HfVCo4 (F-43m, No. 216) was studied in HSE, where its near-Fermi-level density of states (DOS, window half-width ≈ 0.4 eV) equals 0.419 states/eV per atom, its spin polarization ratio near the Fermi energy equals -21.82 % and its maximum atom-resolved spin moment equals 1.684 Bohr magnetons.